the gas-phase reaction SiCl2I2 → SiCl2 + I2 was studied in r²SCAN+rVV10//PBE0-D3(BJ) (remark: the same calculation in ωB97M-V missed its lab check on main-group barriers; the saddle lies below the separated products), where its enthalpy barrier at 298 K for one step equals 291.9 kJ/mol.